{"formula": "a shorted capacitor of polar (Pca21) Hf0.5Zr0.5O2 (001) between Mo(110) electrodes", "case": "8 cation planes thick, ordered alloy, bcc Mo strained to fit the film, abrupt single-domain model, polarization counted from cubic fluorite, with 1/2 O added for each outermost cation at its top interface, polarized away from the top interface", "xc": "TASK on r2SCAN+rVV10 geometries", "remark": "not checked against measurements", "out-of-plane electric field in the film (negative if it opposes the polarization) [MV/cm]": 0.7}